How well do first-principles methods describe SnP3 (R-3m)?

Lattice constant a. Calculations give 7.384 Å with PBEsol, 7.396 Å with r2SCAN and 7.46 Å with PBE. In the lab it is 7.378 Å (SnP3 type, hexagonal axes), 7.366 Å (XRD) and 7.367 Å (XRD).